Computed values

| Compound | Symmetry | Method | avg. Bader charge (Cr) [e] | avg. Bader charge (Ni) [e] | avg. Bader charge (Pt) [e] |
|---|---|---|---|---|---|
| tetragonal CrNi14Pt | P4/mmm | r2SCAN | 0.79 | -0.01 | -0.67 |